| crystal | space group | functional | remark | enthalpy of mixing ΔH_mix from the Fm3̄m end members AlTe and AlSe [meV atom⁻¹] |
|---|---|---|---|---|
| Al₃Te₂Se | C2/m | r2SCAN+rVV10 | doubtful: it includes the strain energy of another functional's geometry | 15.70 |